Computed values

PET-OMat-S (machine-learned potential) predicts that Mn₄Hg₂S₅Se [P3m1, No. 156] (remark: without LO-TO splitting) has a top optical phonon of 298 cm⁻¹. SG4 gives Ca₂AlGaSn₂H₂ [P3m1, No. 156] a calculated smallest direct gap of 0.926 eV. HSE03 gives hexagonal Mn₃Sn a net moment of 3.16 μB per atom. r2SCANh gives Mg₂Si₂SbPAs₂ [P1, No. 1] a calculated band gap of 1.61 eV.